Calculated properties

With LAK on r2SCAN geometries, we obtain for Ga-site-doped GaAs (F-43m) with 3.4×10²⁰ Hf atoms per cm³ (1.56% of that sublattice) (periodic neutral impurities, r2SCAN lattice of the undoped host, spin-orbit coupling neglected) (remark: not checked against measurements) a Hf contribution to the conduction band minimum of 0.1 % and a difference in conduction band edge energy between spin channels (minority minus majority) of 0.003 eV.

Calculations on the reaction Rh(cyclo[CCHCHCHCH])(CO)2* → Rh(CO)2* + cyclo[CCHCHCHCH]* on Si-terminated MnP-type RhSi(011) (axes b < a < c) with harmonic transition-state theory on rev-vdW-DF2 (remark: this method missed its lab check on barriers; an adsorbate's ring lies on the surface, and has nearly left its metal) yield a log10 of the forward rate coefficient in s⁻¹ at 200 °C of 6.8, a log10 of the forward rate coefficient in s⁻¹ at 300 °C of 7.9 and a log10 of the forward rate coefficient in s⁻¹ at 400 °C of 8.7.

Calculations on a surface O atom (bonded to 2 La, and to Si of the adsorbate; 0.1 Å above the adsorbate-free surface's top heavy atom) beside reacted SiHCl3 (split into Cl2HSi (on O) and Cl (on La)) on La2O3(0001) (hexagonal, hydroxylated, 10.0 OH/nm²) (θ = 0.83 nm⁻²) with r2SCAN ΔSCF on r2SCAN+rVV10 geometries (remark: its lab check passed, but had no case like this; one of several forms of this termination; the surface is metastable, as it has a lower form; other products may be lower; a little less sure, as it converged slowly) yield an EB(O 1s) (adsorbate-free surface E_vac = 0, calibrated to one experimental line) of 534.51 eV.

With PBEsol on r2SCAN+rVV10 geometries, we obtain for a free-standing (101) slab of tetragonal (P42/nmc) ZrO2 with 6 cation layers (indexed on a 3.6 × 3.6 × 5.2 Å cell, with 2 H2O taken up on each face, doped with 1 Ge for Zr per 45 Å² cell, dopants in the outermost cation layer) (remark: the same calculation in r2SCAN+rVV10 missed its lab check) a segregation energy per Ge atom from the film center, negative if favored of -0.516 eV per Ge.

Calculations on Zn incorporated on the Cu sublattice complexed with a H interstitial defect in cuprite (Cu2O) (charge 0, atom: Zn with 1 H at 1.62 Å and 2 O at 1.91 to 1.95 Å, part of the defect) with r2SCAN ΔSCF (remark: such values missed their lab check, which had only other elements) yield an initial-state contribution to the Zn 2p core-level shift relative to substitutional Zn on the Cu site in charge state +1 of -1.31 eV.

Calculations on Co(Me-amd)2 adsorbed on Co/Si-terminated CoSi(100) precovered with 14.1 Si per nm² (1.56 nm² cell, Me-amd: N,N'-dimethylacetamidinate) with optB88-vdW//rev-vdW-DF2 (remark: the same calculation in rev-vdW-DF2 missed its lab check on clean surfaces; the surface itself rearranges) yield an adsorbate binding energy (negative = attractive) of -4.19 eV.

Calculations on the aqueous reaction H2O + [SiF3(BH3)]⁻ → SiF3(OH) + [BH4]⁻ (undissociated molecules at 1 mol/L in pure water, no explicit solvent) with PBE0-D3(BJ)/SMD//B3LYP-D4 (remark: checked against only a few measurements) yield a ΔG of reaction (25 °C) of -39.8 kJ/mol.

Calculations on the reaction O-SiMe2Cl* + H2O → O-SiMe2(OH)* + HCl (co-reactant's ligand exchange; following O-H* + SiMe2Cl2 → O-SiMe2Cl* + HCl; the grafted Si is bonded to one O of the surface) on (101) face of α-cristobalite (SiO2) bearing 4.9 single silanols (≡Si–OH) per square nanometre (lateral cell size 1.63 nm²) with HSE06-D3(BJ)//r2SCAN+rVV10 with a CCSD(T) cluster correction (remark: r2SCAN+rVV10 missed its lab check on barriers; a higher saddle may lie on the way) yield a transition-state energy above the adsorbed reactants of 1.14 eV, a ΔETS (vs. separated reactants) of 0.44 eV and an E(TS) − E(adsorbed products) of 1.03 eV.

With r2SCAN meta-GGA, we obtain for an O atom (bonded to 2 In and 1 Zn; to 3 In and 1 Zn without the defect; 1.77 Å from the defect) at interstitial H (charge +1; as a hydroxyl; nearest metals Ga at 2.4 Å, In at 2.6 Å, In at 2.8 Å, In at 2.9 Å and Zn at 3.2 Å) in amorphous In-Ga-Zn oxide (In:Ga:Zn = 10:1:1) (remark: such values missed their lab check; a learned potential made the glass; includes a lasting rearrangement of the glass) an oxygen-17 quadrupolar coupling C_Q of 3.44 MHz and a η (EFG) of 0.54.

With a mean-field microkinetic model on r2SCAN+rVV10//rev-vdW-DF2 (worse than guessing on published processes), we obtain for thermal ALD of Ni on Ni(111) from Ni(dmap)2, then AlH3(N(CH3)3) (doses: 10 Pa for 2 s then 100 Pa for 10 s, with 5 s purges, dmap: 1-dimethylamino-2-propoxide) (remark: this model missed its lab check; the model has no sink for the precursor's carbon, so any that stays limits growth; the cycles deposit an excess of the co-reactant's metal, off the film's composition, with solid AlN favoured; the co-reactant alone keeps depositing its own metal) a net GPC (Ni, 400 °C) of 2.2 atoms/nm².

With HSE06 hybrid DFT, we obtain for extra O atom at an interstitial site near the amorphous HfO2/amorphous In2O3 interface (2.9 Å inward from interface 2 in amorphous In2O3, bonded to 1 Hf + 2 In at q = +1 and to 4 In at q = -2) (remark: one site in one model; the defect moves or rebonds away from this site; not converged with the cell's size; its depth differs with its charge; this method missed its lab check) an effective electron correlation energy, U_eff, of the defect in charge state -1 of -1.37 eV.

Calculations on a vacant Si site near the interface between a SiO2 overlayer and Si0.75Ge0.25(110) constrained to the in-plane lattice of Si (8.7 Å deep in Si0.75Ge0.25, measured from interface 1, 4-fold coordinated by Si) with HSE06 hybrid DFT (remark: one site in one model; the defect moves or rebonds away from this site; a nearby site is lower; a lower state of another sort isn't counted; its rebonding leaves an atom further out short of a bond; not converged with the cell's size; this method missed its lab check) yield an ε(-2/-3) − E_VBM, Si0.75Ge0.25 of 0.90 eV, a (-2/-3) charge transition level below the CBM of Si0.75Ge0.25 of 0.00 eV, a Fermi level above the amorphous SiO2 VBM at which charge states -2 and -3 have equal formation energy of 4.73 eV and a (-2/-3) charge transition level below the CBM of amorphous SiO2 of 2.74 eV.